Computed values

crystal, functional, remark, migration energy of the P–vacancy pair on Cu sites along [001] [eV], migration energy of the P–vacancy pair on Cu sites along [1-30] [eV], P interstitial(cy) migration barrier along [001] [eV]
P diffusion along the Σ5 (310)[001] symmetric tilt grain boundary in fcc Cu, PBEsol, the same calculation in r2SCAN missed its lab check, 0.80, 1.18, 0.54